[r2SCAN+rVV10] Ba3Sr3As2P4 (P-62m): P–P nearest-neighbor distance = 2.37 Å, As–As nearest-neighbor distance = 2.43 Å, shortest Ba–P distance = 3.14 Å, shortest Sr–As distance = 3.27 Å
[r²SCAN] Li5Sn2 (R-3m) (remark: metallic, and in good metals electrons carry most of the heat): Pugh's ratio B/G = 1.21, longitudinal wave velocity = 4.31 km s⁻¹, v_t = 2.70 km s⁻¹, average sound velocity = 2.97 km s⁻¹, Debye temperature T_D = 338 K, glass limit of κ_lat = 0.79 W/(m K)